Within r²SCAN+rVV10, the etch step (*N)SiF3 + HCl(g) → *NH + SiClF3(g) (HCl breaking the last Si-N back bond; once the site has reacted with 2 HF) on Si3N4 (amorphous, surface F: 4.3 nm⁻², surface NH: 4.3 nm⁻²) (reaction site: Si, initial bonds to F: 1.57, 1.57 and 1.58 Å, to N: 1.68 Å, bond broken: 1.68 Å, cell area: 1.16 nm²) (remark: not checked against measurements; its edge-sharing tetrahedra may be unusually reactive; one patch of a glass that a learned potential made; one site of one small amorphous model; the reference surface relaxed to a lower form; the surface is metastable, as it has a lower form) is found to have a reaction energy (from the separated reactants to the separated products) of 0.14 eV, a reaction energy (from the separated reactants to the adsorbed products, before desorption) of -0.22 eV and a desorption energy of the gaseous product of 0.36 eV.
MoF5 [C2/m] was studied in rev-vdW-DF2 (remark: has imaginary modes; open d shells are described poorly without a U), where its highest phonon frequency, without LO-TO splitting equals 757 cm-1, its zero-point energy equals 0.055 eV/atom and its vibrational entropy at 298 K per mole of formula units equals 165.4 J/(mol K).
Within HSE06-D3(BJ)//r²SCAN+rVV10, the ligand transfer F* + SiCl4 → Cl* + SiFCl3, which hands Cl to a top Zr atom (originally bonded to 5 F and 3 O) on fluorinated (-111) facet of m-ZrO2 carrying 18.0 F per square nanometre (1.33 nm² slab cell) (remark: not checked against measurements; the starting site has a lower form; the surface is metastable, as it has a lower form) is found to have an adsorption energy before reaction (negative if bound) of -0.59 eV, a reaction energy (from the separated reactants to the separated products) of -0.16 eV and a reaction energy (from the separated reactants to the adsorbed products, before desorption) of -0.18 eV.
CH3C(C)C(CH3)CHO(ads) on Ru(10-15) was studied in r²SCAN+rVV10//rev-vdW-DF2 (remark: the same calculation in rev-vdW-DF2 missed its lab check), where its formation energy (against CH4(g), H2O(g) and H2(g)) equals 4.31 eV.
the aqueous equilibrium [SiO2(OH)2]²⁻ + C3H4O4 ⇌ [Si(C3H2O4)(OH)4]²⁻ (ligand, in any protonation state: malonate) was studied in r²SCAN-D4/SMD//B3LYP-D4 with no outer waters (remark: not checked against measurements, and ωB97M-V/SMD's mean absolute error on binding constants is 8.1 log units), where its log10 of the equilibrium constant at 25 °C equals 22.1.
An O atom (bonded to 2 In and 1 Zn at 1.96 to 2.10 Å) in amorphous InGaZnO4 generated with a cooling rate of 270 K/ps (defect-free, melt-quenched sample 8) was studied in HSE06 on r²SCAN geometries (remark: such values missed their lab check; a learned potential made the glass), where its quadrupole coupling C_Q of ¹⁷O equals 6.17 MHz.
the reaction MoH2Cp2* + O* → MoH2(cyclo[CCHCHCHCH])(Cp)* + OH* on Mo(321) was studied in optB88-vdW//rev-vdW-DF2 (remark: the same calculation in rev-vdW-DF2 missed its lab check; a much lower path may exist), where its activation barrier from the separately adsorbed reactants equals 2.06 eV.
One fluorine atom captured by a single vacancy in Ir [Fm-3m] (fluorine uptake from HF with H2 evolution, at a site bordered by 9 Ir, counting the cost of creating the vacancy) was studied in PBEsol on rescaled r²SCAN geometries (remark: not checked against measurements), where its solution energy (without zero-point energy) equals 4.83 eV and its solution energy (with zero-point energy from r2SCAN) equals 4.76 eV.
Within DFT-PBEsol, MnP-type PdSn (at the r2SCAN equilibrium geometry, lattice constants ordered b < a < c) is found to have a ballistic conductance per area (across the (001) plane) of 0.371 ×10¹⁵ S/m², a ballistic conductance per area (across the (100) plane) of 0.446 ×10¹⁵ S/m², a ballistic conductance per area (across the (010) plane) of 0.455 ×10¹⁵ S/m², a ballistic conductance per area (across the (110) plane) of 0.475 ×10¹⁵ S/m², a ballistic conductance per area (across the (101) plane) of 0.451 ×10¹⁵ S/m² and a ballistic conductance per area (across the (011) plane) of 0.444 ×10¹⁵ S/m².
Within r²SCAN with HSE06 band edges, the point defect Cr(Al) in YAl3N4 [Cm] (ordered alloy, Wyckoff position 2a, neighbors: 4 N, mean distance 1.95 Å, optimal growth conditions for incorporation on this site, element-referenced chemical potentials Cr: 0 eV, Al: -1.51 eV) (remark: the host itself is unstable; the chemical potentials are unsure; an unsure finite-size correction; not checked against measurements) is found to have a formation energy with Fermi level at valence band top (charge +3) of -2.36 eV.
Within r²SCAN-D4/SMD//B3LYP-D4, the aqueous cleavage of the Si-O bond of Si(OSiH3)2(SiH3)-OSiH3 (a cluster model of silicon's native oxide) by F⁻ (3 additional explicit water molecules, 1 M etchant, associative mechanism) (remark: this method missed its lab check; the change with temperature is unreliable) is found to have a log10 of the Eyring rate per bond in s⁻¹ (80 °C, 1 mol/L of etchant) of 1.5.
Within DFT-PBEsol, Cu_4 on clean GaN(10-10) (most stable structure located, not reacted with the substrate) (remark: the same calculation in r2SCAN+rVV10 missed its lab check; the flat form isn't level) is found to have a binding energy per atom against isolated adatoms (positive if bound) of 0.69 eV, an energy to detach one atom as an isolated adatom of 0.82 eV, an energy per atom relative to the bulk metal of 1.00 eV, a binding energy per atom against free atoms (positive if bound) of 3.08 eV and an energy to split into adsorbed clusters of 2 and 2 atoms of 1.03 eV.
acetone adsorbed on bare C54-TiSi2(001) (molecularly adsorbed at 0.64 per nm²) was studied in r²SCAN+rVV10 (remark: the thin slab distorts; the surface is metastable, as it has a lower form), where its largest change in C-C bond length on adsorption equals 0.014 Å.
Within harmonic transition-state theory on r²SCAN+rVV10//rev-vdW-DF2, the reaction 2 NH* → NH2* + N* on Hf/N-terminated HfN(100) (remark: the same calculation in rev-vdW-DF2 missed its lab check on barriers; the program warned about an electronic state) is found to have a log10 of the backward rate constant in s⁻¹ (300 °C, per site at unit coverages) of 10.7.
A C atom (in a molecule with no bond to the surface; bonded to 3 H and N; one of 4 alike) of intact adsorbed SiMe2(NMe2)2 on α-cristobalite SiO2(101) with 4.9 Q³ silanols/nm² (adsorbed at an areal density of 0.61/nm²) was studied in r²SCAN ΔSCF on r²SCAN+rVV10 geometries (remark: not checked against measurements), where its core-level C 1s binding-energy shift (relative to C bonded to 3 H and N in gaseous SiMe2(NMe2)2) equals 0.05 eV, its initial-state part of the C 1s shift (relative to C bonded to 3 H and N in gaseous SiMe2(NMe2)2) equals 0.65 eV and its final-state (screening) part of the C 1s shift (relative to C bonded to 3 H and N in gaseous SiMe2(NMe2)2) equals -0.60 eV.
An O atom (bonded to 3 In; 3.58 Å from the defect) at an O vacancy holding one H (charge +1; as H on metal; the missing O was bonded to 3 In and 1 Zn; nearest metals In at 1.9 Å, In at 2.2 Å, In at 2.3 Å, Ga at 3.5 Å and Zn at 3.5 Å) in amorphous InGaZnO_x (In/Ga/Zn molar ratio 2/1/1) was studied in DFT-r2SCAN (remark: such values missed their lab check; a learned potential made the glass; includes a lasting rearrangement of the glass), where its quadrupole coupling C_Q of ¹⁷O equals 3.47 MHz and its field-gradient asymmetry η equals 0.30.